Calculated properties

Task: estimate the PET-OMAD-S (machine-learned potential) result for orthorhombic WZrGe₂Si₂ (Amm2).
Answer: volume 15.4 A^3/atom